DFT results

1. GdRhPb2 (space group Cmcm): DFT-r2SCAN ρ_calc 11.75 g/cc, energy relative to competing phases 38 meV/atom, cohesive energy (E_coh) 4.27 eV atom⁻¹, D(E_F) 0.35 per eV per atom
2. Be₂H₂O (space group I4̄m2, No. 119): DFT-r2SCAN ρ_calc 1.50 g/cc, cohesive energy (E_coh) 4.18 eV atom⁻¹
3. Ba-Cd-Zn-Bi compound BaCdZnBi₂ (space group Pnma, No. 62), no spin: DFT-r2SCAN ρ_calc 7.65 g/cc, cohesive energy (E_coh) 2.34 eV atom⁻¹, D(E_F) 0.026 per eV per atom
4. Ca₂NI (space group P6₃/mmc, No. 194): DFT-r2SCAN ρ_calc 4.03 g/cc, energy relative to competing phases -69 meV/atom, cohesive energy (E_coh) 3.93 eV atom⁻¹
5. LaOSe (space group Cmce, No. 64): r²SCAN+rVV10 ρ_calc 6.24 g/cc, energy relative to competing phases 25 meV/atom, cohesive energy (E_coh) 6.13 eV atom⁻¹
6. Ru2Be (space group Fddd): DFT (LDA) ρ_calc 10.52 g/cc, D(E_F) 0.95 per eV per atom
7. LiLuSiSe₄ (space group Pmn2₁, No. 31): r²SCAN+rVV10 ρ_calc 5.09 g/cc, energy relative to competing phases 203 meV/atom, cohesive energy (E_coh) 4.22 eV atom⁻¹
8. niobium platinum boride (NbPtB) (space group Cmcm, No. 63): DFT-r2SCAN ρ_calc 13.06 g/cc, cohesive energy (E_coh) 6.87 eV atom⁻¹, D(E_F) 0.376 per eV per atom
9. FeCrO4 (space group Cmmm): r²SCAN+U ρ_calc 4.86 g/cc, energy relative to competing phases 115 meV/atom, D(E_F) 0.07 per eV per atom
10. Ag3MnV2O8 (space group P-1): r²SCAN+U ρ_calc 5.58 g/cc, energy relative to competing phases 1 meV/atom
11. sodium rhenium chloride (Na₂ReCl₆) (space group P3̄1m, No. 162): r²SCAN+rVV10 ρ_calc 3.26 g/cc, cohesive energy (E_coh) 3.49 eV atom⁻¹
12. SnS₂O₇ (space group Cc, No. 9): DFT-PBE ρ_calc 2.58 g/cc, cohesive energy (E_coh) 4.37 eV atom⁻¹